Computed values

BaReIrB2 (I-4m2, tetragonal); Meep, on r2SCAN; ER of the wire-grid polarizer (WGP) at 248 nm: 44.7 dB; optical transmission through the wire-grid polarizer (WGP) at 248 nm: 42 %
Bi14O14(TeO3)4TeSe2 (Fmm2, orthorhombic); Meep, on r2SCAN+rVV10 with the gap of HSE06; ER of the wire-grid polarizer (WGP) at 248 nm: 52.3 dB; optical transmission through the wire-grid polarizer (WGP) at 248 nm: 40 %
Cu2SiSe3 (Cc, monoclinic); Meep, on r2SCAN with the gap of HSE06; ER of the wire-grid polarizer (WGP) at 248 nm: 34.6 dB; optical transmission through the wire-grid polarizer (WGP) at 248 nm: 44 %
Ba3GaO5 (I4/mcm, tetragonal); Meep, on r2SCAN; ER of the wire-grid polarizer (WGP) at 248 nm: 0.4 dB; optical transmission through the wire-grid polarizer (WGP) at 248 nm: 99 %
NaInTe2 (I4/mcm, tetragonal); Meep, on r2SCAN+rVV10 with the gap of HSE06; ER of the wire-grid polarizer (WGP) at 248 nm: 40.8 dB; optical transmission through the wire-grid polarizer (WGP) at 248 nm: 42 %
Hg2ZnTe3 (Cc, monoclinic); Meep, on r2SCAN with the gap of HSE06; ER of the wire-grid polarizer (WGP) at 248 nm: 37.4 dB; optical transmission through the wire-grid polarizer (WGP) at 248 nm: 43 %
ZnV2O6 (Pbcn); Meep, on r2SCAN+U with the gap of HSE06; ER of the wire-grid polarizer (WGP) at 248 nm: 42.7 dB; optical transmission through the wire-grid polarizer (WGP) at 248 nm: 41 %
Al3Te5 (Pnnm, orthorhombic); Meep, on r2SCAN with the gap of HSE06; ER of the wire-grid polarizer (WGP) at 248 nm: 42.3 dB; optical transmission through the wire-grid polarizer (WGP) at 248 nm: 39 %